According to PET-MAD-S 1.6 (machine-learned potential), HfTiGe2 [R-3m] has a second-order elastic constant C44 of 106.0 GPa, a VRH Poisson's ratio of 0.284, a polycrystalline longitudinal elastic wave velocity vl of 4.800 km/s, a transverse wave speed cT in a polycrystalline solid of 2.638 km/s and a θD from elastic constants of 332.5 K.